Calculated properties

transition-state theory on r²SCAN+rVV10 run on OH-terminated amorphous Al₂O₃ (7.2 OH nm⁻²), reaction Mo(CO)6 → Mo(CO)5* + CO at a full inhibitor layer of 1-octanethiol (bound by OctSH + OH* → C8H17S* + H2O; 4.5 per nm²), less one molecule per cell,, cell footprint 1.11 nm², gas pressure set to 10 Pa (remark: not checked against measurements; from a constrained structure, not a true saddle; one patch of a glass that a learned potential made; the slab has a lower form; with estimated vibrations) finished: log10 A (s⁻¹), reaction from the adsorbed state, 250 °C = 12.3, decadic logarithm of the rate coefficient in s⁻¹ for reaction out of the adsorbed state at 250 °C = -29.5